Simulation summary

We ran r²SCAN+rVV10 on the etch step (*Ge)2(*SiF)GeF + HF(g) → (*Ge)(*SiF)GeF2 + *GeH (HF breaking the Ge-Ge back bond) on Si0.5Ge0.5(100)-(2×1) surface, each dimer atom capped by one F (1.22 nm² slab cell) (remark: not checked against measurements; one random arrangement of the alloy) and found that its adsorption energy before reaction (negative if bound) is -0.58 eV and its reaction energy (from the separated reactants to the product) is 0.02 eV. We ran RPBE//r²SCAN+rVV10 on the etch step H2O2(g) → H2O (near the surface, with no covalent bond to it) + O (on its neighbour Si), with the surface's Si-Si parted (the first reaction of H2O2 near the C-Si dimer bond of (*Si)2(*SiH)CH; C in place of the reacting Si atom) on Si(100)-(2×1) slab fully H-capped at the dimers, one H per dimer atom (1.18 nm² slab cell) (remark: not checked against measurements) and found that its adsorption energy before reaction (negative if bound) is 0.08 eV and its reaction energy (from the separated reactants to the product) is -1.41 eV. We ran RPBE//r²SCAN+rVV10 on the etch step *NH + HCl(g) → Cl (on 1 Ti) + *NH-H (HCl splitting its H-Cl bond; once the site has reacted with 1 HCl) on clean TiN(100) surface (1.16 nm² slab cell) (remark: not checked against measurements) and found that its adsorption energy before reaction (negative if bound) is -0.12 eV and its reaction energy (from the separated reactants to the product) is -0.15 eV. We ran HSE06-D3(BJ)//r²SCAN+rVV10 on the reaction N-H* + AlCl3 → N-AlCl2* + HCl (first ligand exchange) on β-Si3N4 (0001) surface with NH2 and NH densities of 6.0 and 6.0 nm⁻², respectively (in-plane supercell area 1.50 nm²) (remark: not checked against measurements) and found that its adsorption energy before reaction (negative if bound) is -2.56 eV, its reaction energy (from the separated reactants to the separated products) is -0.80 eV, its reaction energy (from the separated reactants to the separated products, at the best site found) is -1.12 eV, its reaction energy (from the separated reactants to the adsorbed products, before desorption) is -1.24 eV and its desorption energy of the gaseous product is 0.44 eV. When the etch step (*O)2Si(OH)2 + HCOOH(g) → (*O)Si(OCHO)(OH)2 + *OH (HCOOH breaking the Si-O back bond; once the site has reacted with 1 H2O) on amorphous SiO2 surface with a coverage of 4.1 OH/nm² (at the Si atom initially coordinated to four O atoms at 1.61, 1.63, 1.63 and 1.63 Å, breaking the 1.63 Å bond, 1.45 nm² supercell) is calculated with RPBE//r²SCAN+rVV10 (remark: not checked against measurements; one patch of a glass that a learned potential made; one site of one small amorphous model; the surface is metastable, as it has a lower form), the adsorption energy before reaction (negative if bound) is -0.22 eV, the reaction energy (from the separated reactants to the product) is 0.40 eV and the reaction energy (from the separated reactants to the product, at the best site found) is 0.42 eV. When the reaction Al(CH3)3(g) + H* → Al(CH3)2* + CH4(g) (exchange with a surface group; the two bonds swap partners) at a surface C atom on H-terminated 4H-SiC(000-1) (A_cell = 0.98 nm²) is calculated with HSE06-D3(BJ)//r²SCAN+rVV10 with a ωB97M-V cluster correction (remark: not checked against measurements), the adsorption energy before reaction (negative if bound) is -0.55 eV, the reaction energy (from the separated reactants to the separated products) is -0.80 eV, the reaction energy (from the separated reactants to the adsorbed products, before desorption) is -0.98 eV and the desorption energy of the gaseous product is 0.18 eV. When the reaction N-H* + Hf(NMe2)4 → N-Hf(NMe2)3* + HNMe2 (first ligand exchange) on aminated monoclinic HfO2(001), with 3.8 bridging NH2 and 3.8 bridging OH per nm² (in-plane supercell area 1.06 nm²) is calculated with HSE06-D3(BJ)//r²SCAN+rVV10 (remark: not checked against measurements), the adsorption energy before reaction (negative if bound) is -1.67 eV, the reaction energy (from the separated reactants to the separated products) is -1.39 eV, the reaction energy (from the separated reactants to the separated products, at the best site found) is -1.53 eV, the reaction energy (from the separated reactants to the adsorbed products, before desorption) is -1.77 eV and the desorption energy of the gaseous product is 0.38 eV. When the etch step CCl4(g) → CCl3 (on 2 Re) + Cl (on 3 Re), where the CCl3 is held only through its Cl, with no bond from its C to the surface (CCl4 breaking its C-Cl bond) on clean Re(0001) (1.05 nm² slab cell) is calculated with r²SCAN+rVV10 (remark: not checked against measurements), the adsorption energy before reaction (negative if bound) is -1.54 eV.